| Crystal | Symmetry | Method | Result |
|---|---|---|---|
| NiAs-type vanadium monotelluride | P6₃/mmc | r²SCAN+rVV10 | computed min. direct gap 0.49 eV; computed band-gap energy (incl. SOC) 0.37 eV |
| HfTiMoO7 | P21/m | r²SCAN+rVV10 | computed min. direct gap 2.51 eV |